Simulation summary

compound, symmetry, case, functional, density of states within about 0.4 eV of the Fermi level [states/eV per atom]
L12 Pt3Ti, Pm-3m, "substitutional Sc impurity at the Pt site, 3.7% Sc doping", hybrid DFT (HSE06), 0.416